First-principles data

According to r²SCAN, HfWO$_{5}$ [No. 26] has an enthalpy of formation of -2.65 eV per atom. At the MACE-MPA-0+D3(BJ) (machine-learned potential) level, berndtite (SnS$_{2}$) [No. 164] shows an enthalpy of formation of -0.55 eV per atom. In the lab, it shows a formation enthalpy of -40 kcal/mol, or -0.578 eV/atom (berndtite). At the PET-MAD-S 1.6 (machine-learned potential) level, Sn3Si3Ge2 [Cm] shows an enthalpy of formation of 0.19 eV per atom. At the PBEsol level, Ca$_{2}$SnO$_{4}$ [No. 55] shows an enthalpy of formation of -2.64 eV per atom. According to SCAN, PtIr$_{3}$Ge$_{2}$Si$_{2}$ [No. 6] (remark: doubtful: it includes the strain energy of another functional's geometry) has an enthalpy of formation of -0.62 eV per atom. According to rVV10, TaMo$_{3}$Se$_{8}$ [No. 8] has an enthalpy of formation of -0.63 eV per atom. At the PBE level, Zn2SeTe [P3m1] (remark: doubtful: it includes the strain energy of another functional's geometry) shows an enthalpy of formation of -0.55 eV per atom. At the PBEsol level, SiGeCO$_{6}$ [No. 3] (remark: doubtful: it includes the strain energy of another functional's geometry) shows an enthalpy of formation of -1.69 eV per atom. At the r²SCAN level, Zr$_{4}$C$_{3}$N [No. 221] shows an enthalpy of formation of -1.33 eV per atom. According to r2SCAN+D3(BJ), β-PbO [Pbcm] has an enthalpy of formation of -1.29 eV per atom. Experiment gives it a formation enthalpy of -217.3 kJ/mol (massicot, 298 K). At the r2SCAN+rVV10 level, Al2Ga4Se3S3 [Cm] (remark: doubtful: it includes the strain energy of another functional's geometry) shows an enthalpy of formation of -0.82 eV per atom. At the PBE+D3(BJ) level, BiSb$_{3}$Se$_{2}$TeS$_{3}$ [No. 8] shows an enthalpy of formation of -0.27 eV per atom. According to r²SCAN, Zr3WTiC5 [R3m] has an enthalpy of formation of -0.82 eV per atom. According to PET-OMat-S (machine-learned potential), ordered TiTa$_{0.5}$Nb$_{0.5}$Co$_{6}$ [No. 139] has an enthalpy of formation of -0.23 eV per atom. According to PET-OMat-S (machine-learned potential), In$_{5}$NP$_{3}$As [No. 44] has an enthalpy of formation of -0.10 eV per atom. At the MS2 level, TiSnSi$_{2}$O$_{8}$ [No. 156] (remark: doubtful: it includes the strain energy of another functional's geometry) shows an enthalpy of formation of -2.39 eV per atom.